compound & space group & method & remark & energy of mixing from Mg2Co2Si and Mg2Rh2Si in the P4/mbm structure [meV/atom] \\
\hline
Mg4CoRh3Si2 & Amm2 & DFT-LDA & doubtful: it includes the strain energy of another functional's geometry & 7.797 \\